DFT results

| compound | case | method | mean nearest-neighbor separation [Å] | film thickness (nucleus to nucleus) [Å] | minimum interatomic distance [Å] |
|---|---|---|---|---|---|
| trirutile CoSb2O6 | (100) surface plane, 7.0 Å thick film | PBEsol | 1.963 | 6.664 | 1.929 |